formula & space group & system & functional & remark & result \\
\hline
AlAs & F-43m & in tension along [210], other stresses relaxed & GGA-PBEsol & - & true tensile stress (at 15% tensile strain) 11.8 GPa; true tensile stress (at 17.5% tensile strain) 12.9 GPa; true tensile stress (at 20% tensile strain) 13.5 GPa; true tensile stress (at 21% tensile strain) 13.6 GPa; true tensile stress (at 21.8% tensile strain) 13.6 GPa; true tensile stress (at 22.5% tensile strain) 13.4 GPa \\
bare Ru(0001) & - & C atom (bonded to 3 H and Hf, and to 2 Ru of the surface) of intact adsorbed HfCp2Me2, coverage 0.99 per nm² & PBEsol ΔSCF on r2SCAN+rVV10 geometries & its lab check passed, but had no case like this; partly dissociated, with a bond stretched by over 18% & core-level C 1s binding energy (from the Fermi level, calibrated to one measured line) 284.77 eV \\
a single Pb adatom on Pd(100) & - & - & transition-state theory on r2SCAN+rVV10 with PBEsol's prefactor & this method missed its lab check on barriers; the slab's magnetism may be an artefact & rate per path of hopping in the easiest direction (25 °C) 3.7 s⁻¹; rate per path of hopping in the easiest direction (100 °C) 820 s⁻¹; rate per path of hopping in the easiest direction (250 °C) 390000 s⁻¹; rate per path of hopping in the easiest direction (400 °C) 1.2e+07 s⁻¹ \\
rutile titanium dioxide & P4₂/mnm & Mo(Ti) center, N↑ − N↓ equivalent to 2 μB at q = 0 and 3 μB at q = -1, higher-lying local minimum at q = 0 & HISS & the carrier changes its orbital on the way; depends on the cell's size; such barriers missed their lab check, and real ones can be far lower & Marcus capture barrier (electron capture at charge 0) 0.00 eV \\